Computed values

We ran r2SCAN + spin-orbit coupling on Rb$_2$CaP$_2$O$_6$ in R-3m and found that its spin splitting of the valence band is 0.00 meV, its coefficient α of the SOC-induced valence-band spin splitting is 0.00 eV Å, its spin splitting of the conduction band is 0.00 meV and its CB spin-splitting coefficient α is 0.00 eV Å. We ran r2SCAN+U on LiFe(SO$_4$)(OH) in P2$_1$/c and found that its bulk modulus B$_0$ is 56 GPa. We ran DFT-r2SCAN on Cs$_3$Ga$_2$F$_9$ in P6$_3$/mmc and found that its electron effective mass for density of states calculations is 0.53 m_e, its effective DOS N$_c$ (T = 300 K) is 9.7e+18 cm⁻³, its splitting between the lowest and second-lowest conduction bands is 0.56 eV, its m$_h$* is 15 m_e, its hole DOS effective mass is 22 m_e and its N$_v$ at 300 K is 2.6e+21 cm⁻³. When Nb$_4$Cr$_3$Ru in Pmmm is calculated with DFT-r2SCAN, the per-atom electron population of the occupied Nb(4d) states is 4.2, the E$_F$-referenced center of mass of the occupied Nb 4d partial DOS is -2.41 eV, the per-atom electron population of the occupied Cr(3d) states is 5.1, the E$_F$-referenced center of mass of the occupied Cr 3d partial DOS is -1.59 eV, the per-atom electron population of the occupied Ru(4d) states is 7.2 and the E$_F$-referenced center of mass of the occupied Ru 4d partial DOS is -3.21 eV. When Y$_2$AuIn in Amm2 is calculated with DFT-r2SCAN, the ħω_p is 3.43 eV, the square root of the mean-square Fermi velocity is 4.30 ×10⁵ m/s, the ρ·λ is 18.9 ×10⁻¹⁶ Ω m², the smallest intraband plasma frequency is 2.02 eV, the largest intraband plasma frequency is 5.01 eV and the ρ × λ (best axis) is 9.55 ×10⁻¹⁶ Ω m². When Na$_2$YNpTe$_4$ in P2/m is calculated with r2SCAN+rVV10, the magnetic moment is 0.00 μB/atom. When Ca$_5$UN$_4$ in C2/m is calculated with DFT-r2SCAN, the volume is 19.1 Å3/atom. When ordered Na$_{0.5}$Li$_{1.5}$PbO$_3$ in C2/m is calculated with DFT-r2SCAN, the volume is 11.5 Å3/atom. When Ba$_2$Zn$_2$F$_9$ in Pnma is calculated with DFT-r2SCAN, the D$_{calc}$ is 5.20 g/cc. We ran DFT-r2SCAN on Ca3Ga2Ge2 in C2/m and found that its real part of the dielectric constant at a wavelength of 633 nm is 4.8 and its ε$_2$ at 633 nm is 17. When Ti3Fe2Ru in P4/mmm is calculated with DFT-r2SCAN, the spectral reflectance R(λ) at 450 nm is 56 %, the spectral reflectance R(λ) at 550 nm is 57 %, the spectral reflectance R(λ) at 633 nm is 56 % and the spectral reflectance R(λ) at 650 nm is 55 %. We ran DFT-r2SCAN on MoIrSi in Pnma and found that its product of resistivity and electron mean free path along the least favourable axis is 66.5 ×10⁻¹⁶ Ω m². We ran r2SCAN + spin-orbit coupling on Li$_2$Ti$_2$NiPdGa$_2$ in P-4m2 and found that its spin splitting of the valence band is 6 meV and its spin splitting of the conduction band is 0.00 meV. We ran r2SCAN shifted to the HSE06 gap on AsCsH₂Zn₂ in Cmcm, orthorhombic and found that its direct optical absorption onset E$_{onset}$ at 1 μm⁻¹ is 3.41 eV, its calculated energy difference ΔE (absorption onset minus band gap) is 0.70 eV, its direct optical absorption onset E$_{onset}$ at 10 μm⁻¹ is 3.91 eV, its 589 nm absorption coefficient due to k-conserving transitions is 0.00 per μm and its theoretical maximum power conversion efficiency of a 0.5 μm thick solar cell from direct absorption is 1.9 %. We ran DFT-r2SCAN on Pd$_3$S$_8$ in R-3 and found that its rigidity modulus is 21.0 GPa, its elastic modulus (E) is 57.5 GPa, its Poisson's ratio σ is 0.37, its D$_{calc}$ is 4.74 g/cc, its bulk modulus is 75.6 GPa and its universal anisotropy index (5G_V/G$_R$ + K$_V$/K$_R$ − 6) is 1.4. We ran r2SCAN+rVV10 on Tl$_2$HfBr$_2$Cl$_4$ in C2/m and found that its hole effective mass along [010] is 1.2 m_e, its hole effective mass at 11° from the normal to the bc plane is 1.7 m_e and its hole effective mass at 11° from the c axis is 2.2 m_e. When C$_{10}$H$_{10}$F$_6$N$_2$PPd in P-1 is calculated with DFT-r2SCAN, the r2SCAN-calculated gap in the absence of spin-orbit effects is 1.73 eV. We ran DFT-r2SCAN on Ba$_4$Pd$_3$Cu in Pmm2 and found that its stiffness matrix element C$_{11}$ is 52.5 GPa, its stiffness matrix element C$_{12}$ is 23.0 GPa, its stiffness matrix element C$_{13}$ is 20.9 GPa, its stiffness matrix element C$_{22}$ is 48.0 GPa, its stiffness matrix element C$_{23}$ is 21.9 GPa and its stiffness matrix element C$_{33}$ is 34.6 GPa. We ran DFT-r2SCAN on Ti4ZnAlO2 in P-6m2 and found that its CIELAB lightness L* is 79, its CIELAB red-green coordinate a* is 1, its yellowness (b*) is 4 and its chroma C* is 5. We ran r2SCAN shifted to the HSE06 gap on Mg$_2$RuH$_6$ in Fm-3m and found that its direct optical absorption onset E$_{onset}$ at 10 μm⁻¹ is 5.88 eV, its 589 nm absorption coefficient due to k-conserving transitions is 0.00 per μm and its theoretical maximum power conversion efficiency of a 0.5 μm thick solar cell from direct absorption is 0.0 %. We ran DFT-r2SCAN on Ba$_2$ScNpO$_6$ in Fm-3m and found that its magnetic moment is 0.00 μB/atom. When Ti$_2$AgSn in P4/mmm is calculated with DFT-r2SCAN, the C$_{abs}$/V of a small sphere in water (400–700 nm) is 16 μm²/μm³ and the C$_{abs}$/V of a small sphere in water (700–1350 nm) is 5.0 μm²/μm³. We ran r2SCAN+rVV10 on PtTe2F in C2/m and found that its average Bader volume per Pt atom is 21.6 Å³, its average Bader volume per Te atom is 27.1 Å³ and its average Bader volume per F atom is 14.5 Å³. When monoclinic manganese metagermanate is calculated with r2SCAN+U, the average Bader volume per Mn atom is 10.0 Å³, the average Bader volume per Ge atom is 8.0 Å³ and the average Bader volume per O atom is 13.9 Å³. When VCrIr$_6$ in P-6m2 is calculated with r2SCAN + spin-orbit coupling, the Cr orbital moment for magnetization along the c axis is 0.084 Bohr magnetons and the Cr orbital magnetic moment (spin quantization axis along a) is 0.069 Bohr magnetons. When Sc2Zn17 in R-3m is calculated with DFT-r2SCAN, the spectral reflectance R(λ) at 450 nm is 63 %, the spectral reflectance R(λ) at 550 nm is 57 %, the spectral reflectance R(λ) at 633 nm is 57 % and the spectral reflectance R(λ) at 650 nm is 58 %. When Rb$_2$HPO$_4$·2H$_2$O in P2$_1$/c is calculated with DFT-r2SCAN, the main component V$_{zz}$ of the EFG tensor at P is 4.03 ×10²¹ V/m² and the phosphorus electric field gradient (EFG) asymmetry parameter is 0.12. We ran DFT-r2SCAN on Ga$_2$Sn in P6$_3$/mmc and found that its interband ε$_2$ at 3 eV is 4.1 and its interband ε$_2$ at 5 eV is 0.96. When Nb$_6$Ru$_5$Pt in C2/m is calculated with DFT-r2SCAN, the interband ε$_2$ at 3 eV is 28 and the interband ε$_2$ at 5 eV is 15. We ran r2SCAN+U+rVV10 on NiI$_2$F$_2$ in Cmmm and found that its real part of the dielectric constant at a wavelength of 633 nm is -3.4 and its ε$_2$ at 633 nm is 2.5. When Ba5In2Ge in I4/mcm is calculated with DFT-r2SCAN, the main component V$_{zz}$ of the EFG tensor at In is -7.86 ×10²¹ V/m², the indium electric field gradient (EFG) asymmetry parameter is 0.25, the In NQCC (absolute value) is 147 MHz, the highest NQR transition frequency for In is 24.3 MHz, the main component V$_{zz}$ of the EFG tensor at Ge is 2.13 ×10²¹ V/m² and the germanium electric field gradient (EFG) asymmetry parameter is 0.00. We ran DFT-r2SCAN on Sc$_2$Pd$_2$Ge in C2/c and found that its per-atom electron population of the occupied Sc(3d) states is 1.7, its E$_F$-referenced center of mass of the occupied Sc 3d partial DOS is -2.18 eV, its per-atom electron population of the occupied Pd(4d) states is 9.3, its E$_F$-referenced center of mass of the occupied Pd 4d partial DOS is -3.56 eV, its per-atom electron population of the occupied Ge(4s) states is 1.4 and its E$_F$-referenced center of mass of the occupied Ge 4s partial DOS is -9.03 eV.